Calculated properties

At the r2SCAN+U level, trirutile Cr₂TeO₆(001) (top layer CrO₂, then TeO₂) shows a moment within spheres of topmost atoms (Cr) of 2.29 μB.